{"compound": "dihafnium nitride", "space_group": "No. 58", "system": "(001) surface, t_film = 8.0 Å", "method": "HSE06", "vacuum work function [eV]": 3.16}
{"compound": "rock-salt GaTe", "space_group": "Fm-3m", "system": "(001) surface, 17.4 Å film", "method": "PBEsol", "vacuum work function [eV]": 4.52}
{"compound": "AuAg2S2", "space_group": "I4/mmm", "system": "(101) surface, 10.8 Å film", "method": "PBEsol", "vacuum work function [eV]": 5.44}
{"compound": "VCuAl", "space_group": "P4/nmm", "system": "(100) surface, 7.6 Å film", "method": "r2SCAN", "vacuum work function [eV]": 3.77}
{"compound": "manganese diantimonide", "space_group": "No. 205", "system": "(111) surface, t_film = 3.7 Å", "method": "HSE06", "vacuum work function [eV]": 4.39}
{"compound": "FePdSb4", "space_group": "No. 14", "system": "(010) surface, t_film = 9.5 Å", "method": "r2SCAN", "remark": "doubtful: the cells may differ in a second way, such as a distortion that only some of them made, so their differences needn't come from the stated change", "vacuum work function [eV]": 4.47}
{"compound": "HfZr3NbN5", "space_group": "I4mm", "system": "(110) surface, 4.5 Å film", "method": "r²SCAN+D3(BJ)", "vacuum work function [eV]": 2.65}
{"compound": "BiSb3SeTe5", "system": "Mg substituting for Sb (site 2 of 3) in a sheet, 1 in 6", "method": "PBEsol", "remark": "doubtful", "vacuum work function [eV]": 5.21}
{"compound": "Pd7AlGe2", "space_group": "No. 139", "system": "(100) surface, t_film = 4.0 Å", "method": "PBEsol", "vacuum work function [eV]": 4.72}
{"compound": "Ba8Sr6Ir", "space_group": "No. 148", "system": "(0001) surface, t_film = 14.1 Å", "method": "HSE06", "vacuum work function [eV]": 2.42}
{"compound": "ScAgZnAl", "space_group": "No. 216", "system": "(110) surface, t_film = 9.1 Å", "method": "HSE06", "vacuum work function [eV]": 4.17}
{"compound": "RuN2", "space_group": "Pnnm", "system": "(001) surface, 5.3 Å film", "method": "r2SCAN", "vacuum work function [eV]": 3.69}
{"compound": "Ag4Cu", "space_group": "Pmmm", "system": "(110) surface, 9.1 Å film", "method": "r²SCAN+SOC", "vacuum work function [eV]": 4.44}
{"compound": "Fe3Co5", "space_group": "No. 156", "system": "(11-20) surface, t_film = 4.9 Å", "method": "PBEsol", "vacuum work function [eV]": 4.29}
{"compound": "Ba3Mg2", "space_group": "No. 123", "system": "(101) surface, t_film = 4.2 Å", "method": "r2SCAN", "vacuum work function [eV]": 2.58}
{"compound": "Ag2CuIn4", "space_group": "No. 12", "system": "(001) surface, t_film = 16.2 Å", "method": "LDA", "vacuum work function [eV]": 4.38}
{"compound": "Ru3RhPt2", "space_group": "No. 156", "system": "(11-20) surface, t_film = 5.4 Å", "method": "HSE06", "vacuum work function [eV]": 4.84}
{"compound": "LiAuP2", "space_group": "No. 12", "system": "(010) surface, t_film = 14.5 Å", "method": "TM", "vacuum work function [eV]": 4.91}
{"compound": "ScPtAgIn", "space_group": "F-43m", "system": "(110) surface, 9.3 Å film", "method": "HSE06", "vacuum work function [eV]": 4.11}
{"compound": "V5Sb4", "space_group": "No. 87", "system": "(110) surface, t_film = 20.7 Å", "method": "LDA", "vacuum work function [eV]": 4.55}
{"compound": "Sc3GeS2", "space_group": "P-3m1", "system": "(11-20) surface, 7.4 Å film", "method": "LDA", "vacuum work function [eV]": 3.85}
{"compound": "HfCrSi", "space_group": "Pnma", "system": "(010) surface, 6.8 Å film", "method": "optB86b-vdW", "vacuum work function [eV]": 4.24}
{"compound": "gallium monoxide", "space_group": "No. 92", "system": "(001) surface, t_film = 13.5 Å", "method": "vdW-DF", "vacuum work function [eV]": 5.28}
{"compound": "Ti4FeNi", "space_group": "No. 123", "system": "(110) surface, t_film = 8.4 Å", "method": "PBEsol", "vacuum work function [eV]": 4.13}
{"compound": "CeNi2As2", "space_group": "P4/nmm", "system": "(100) surface, 8.3 Å film", "method": "HSE06", "vacuum work function [eV]": 4.13}
{"compound": "YScAs", "space_group": "No. 129", "system": "(100) surface, t_film = 12.2 Å", "method": "r2SCAN", "vacuum work function [eV]": 3.42}
{"compound": "NbIr2Cu", "system": "(100)-cut slab, ~8 Å thick ({110} of the parent tetragonal lattice), outermost Cu replaced by Zn", "method": "HSEsol+SOC", "vacuum work function [eV]": 4.71}
{"compound": "AgCu2", "system": "(11-20)-cut slab, ≈8-Å-thick layer, film plane {211} in the underlying cubic frame", "method": "PBEsol", "vacuum work function [eV]": 4.52}
{"compound": "nickel", "space_group": "No. 225", "system": "(311) surface, t_film = 11.5 Å", "method": "LDA", "vacuum work function [eV]": 5.10, "measured": "Ni (Fm-3m): work function 5.35 eV"}
{"compound": "Y4Ru3Ni", "system": "(100)-cut slab, t_film ≈ 7 Å, surface ∥ parent {110}_cubic, outermost Ni → Pt", "method": "r2SCAN", "vacuum work function [eV]": 3.86}
{"compound": "Hf2PtAu", "space_group": "No. 11", "system": "(010) surface, t_film = 8.7 Å", "method": "r2SCAN", "vacuum work function [eV]": 4.20}
{"compound": "Ge4C", "space_group": "No. 166", "system": "(11-20) surface, t_film = 7.4 Å", "method": "vdW-DF2", "vacuum work function [eV]": 4.86}